Computed values

| Formula | Space group | Method | Offset of the lowest direct gap above the band gap computed with DD-r²SCANH [eV] |
|---|---|---|---|
| Ta3O7F | Cmmm | DD-r2SCANH with spin-orbit coupling | 0.64 |
| Tl3HgTeO5 | P-1 | DD-r2SCANH with spin-orbit coupling | 0.20 |